1. amorphous SiO2 with 4.1 OH per nm², inhibitor layer of (diethylamino)trimethylsilane (bound by SiMe3(NEt2) + H* → SiC3H9* + C4H11N), 1.45 nm² cell: rev-vdW-DF2//r2SCAN+rVV10 (remark: r2SCAN+rVV10 missed its lab check on layers' densities and losses; one patch of a glass that a learned potential made; the slab has a lower form) saturation coverage, until sites run out or further molecules gain over 0.5 eV less than the first 2.8 molecules per nm²